HfMoSn2S8 (space group C2/m) | LDA | calculated band gap: 0.00 eV
NaAs3 (space group R-3m) | PBEsol | lowest optical phonon at the zone centre (negative if imaginary): -84.19 cm⁻¹